When the In0.1875Al0.6875Ga0.125N/gallium nitride heterojunction on GaN(10−10) is calculated with HSE06 + SOC, the electron barrier from the first layer into the second is -0.178 eV, the calculated first layer's gap is 3.73 eV and the calculated second layer's gap is 3.22 eV.

When tetragonal Fe1 Zn1 in P4/mmm, no. 123 is calculated with r²SCAN, the density is 8.04 g/cm³, the energy above competing phases is 10 meV/atom, the cohesive energy is 3.08 eV/atom and the states at Fermi level is 0.40 per eV per atom.

We ran r2SCAN+rVV10 on a cubic gold (111)/orthorhombic strontium hydride (100) stack and found that its shortest distance across is 1.68 Å and its interface dipole is 1.60 eV.

We ran r2SCAN+rVV10 with HSE06 band edges on rhombohedral RbDyS2 (0001) on cubic gallium arsenide (111)B (remark: 4f levels left out) and found that its valence offset (film less substrate) is -2.12 eV and its conduction offset (film less substrate) is -0.286 eV.

When cubic HoMg (111)/trigonal SrZn2P2 (0001) is calculated with r2SCAN+rVV10 with HSE06 band edges (remark: this method failed a lab check: a barrier's change between two metals on one substrate; 4f levels left out), the electron barrier is 0.746 eV and the hole barrier is 0.699 eV.

When a trigonal titanium diselenide (0001)/orthorhombic IrGe (011) stack is calculated with r2SCAN+rVV10, the work of separation is 0.726 J/m², the shortest distance across is 2.50 Å and the contact potential is 0.691 eV.

We ran r2SCAN+rVV10 with HSE06 band edges on rhombohedral LaCuO2 (11-20) on triclinic In4Sn3O12 (001) and found that its valence offset (film less substrate) is 1.97 eV and its conduction offset (film less substrate) is 3.01 eV.

When Fm-3m Pt(100) on P21/m ZrSe3(001) is calculated with r2SCAN+rVV10 (remark: this method failed a lab check: work of separation), the work of separation is 1.69 J/m².

When a cubic gallium arsenide (100)/hexagonal molybdenum diselenide (0001) stack, coincidence cell 2 is calculated with r2SCAN+rVV10, the work of separation is 0.325 J/m², the shortest distance across is 2.95 Å and the interface dipole is 0.270 eV.

When dinickel germanide/SiGe (110) is calculated with r2SCAN with HSE06 band edges, the electron barrier is 0.561 eV and the hole barrier is 0.473 eV.

We ran r2SCAN+rVV10 on a cubic dirhodium phosphide (100)/trigonal ditantalum nitride (0001) stack and found that its work of separation is 6.25 J/m², its shortest distance across is 2.53 Å and its contact potential is -0.0961 eV.

When Fm-3m NaBr(100) on I4/mmm Ca4Bi2O(001) is calculated with r2SCAN+rVV10 with HSE06 band edges, the valence offset (film less substrate) is -4.04 eV and the conduction offset (film less substrate) is 0.370 eV.

We ran r2SCAN+rVV10 with HSE06 band edges on P63/mmc MoS2(0001) on P-3m1 ZrSe2(0001) and found that its valence offset (film less substrate) is 0.0144 eV and its conduction offset (film less substrate) is 0.615 eV.

We ran r2SCAN+rVV10 with HSE06 band edges on orthorhombic CsCuO (100) on rhombohedral gallium oxide (01-12) and found that its valence offset (film less substrate) is 2.99 eV and its conduction offset (film less substrate) is 0.540 eV.

We ran r2SCAN+rVV10 on a hexagonal Ti2AlN (0001)/cubic CoGa (110) stack, coincidence cell 2 and found that its work of separation is 4.73 J/m², its shortest distance across is 2.45 Å and its contact potential is -0.142 eV.

We ran r2SCAN+rVV10 with HSE06 band edges on cubic calcium (110)/cubic thallium bromide (110) (remark: this method failed a lab check: a barrier's change between two metals on one substrate) and found that its electron barrier is -0.295 eV and its hole barrier is 2.15 eV.

We ran r2SCAN+rVV10 on an orthorhombic barium metasilicate (001)/rhombohedral alumina (0001) stack and found that its work of separation is 1.79 J/m², its shortest distance across is 1.77 Å and its interface dipole is -0.940 eV.

We ran r2SCAN+rVV10 on V(110) on YF3(010) (β-YF3 structure) and found that its spacing is 2.14 Å.

We ran r2SCAN+rVV10 with HSE06 band edges on a bilayer with PtSeTe on top of zirconium nitride chloride and found that its electron barrier from the lower sheet into the upper is 0.856 eV.

When monoclinic Cr1 O5 Pb2 in C2/m, no. 12 is calculated with r2SCAN+rVV10, the shear modulus is 19 GPa and the Young's modulus is 49 GPa.

When monoclinic aluminum niobate (001) on cubic magnesium selenide (100) is calculated with r2SCAN+rVV10 with HSE06 band edges, the valence offset (film less substrate) is -3.76 eV and the conduction offset (film less substrate) is -1.18 eV.

When cobalt monosilicide/germanium (110) is calculated with r2SCAN with HSE06 band edges, the electron barrier is 0.655 eV and the hole barrier is -0.00257 eV.

We ran r2SCAN+rVV10 with HSE06 band edges on monolayer PbI2 on Pd(111) (remark: the sheet didn't stay whole; this method failed a lab check: a barrier's change between two contacts, against spectra) and found that its hole barrier is 1.80 eV.

We ran r2SCAN+rVV10 with HSE06 band edges on cubic Co2FeAl (100)/cubic strontium titanate (100), coincidence cell 2 (remark: this method failed a lab check: a barrier's change between two metals on one substrate) and found that its electron barrier is 0.648 eV and its hole barrier is 2.69 eV.